Calculated properties

1. Cu-doped Σ9 (221)[1-10] symmetric tilt grain boundary in bcc Mo, solute coverage of one atom per 0.89 nm²: GGA-PBEsol (remark: only its sign in r2SCAN was checked against measurements) ΔW$_{sep}$ per solute atom (Rice-Wang), solute at the most stable site of either fracture surface, negative for embrittlement -0.21 eV
2. Ti at the fcc Cu Σ5 (310)[001] symmetric tilt GB, solute coverage of one atom per 0.81 nm²: RPBE (remark: only its sign in r2SCAN was checked against measurements) ΔW$_{sep}$ per solute atom (Rice-Wang), solute at the most stable site of either fracture surface, negative for embrittlement 0.44 eV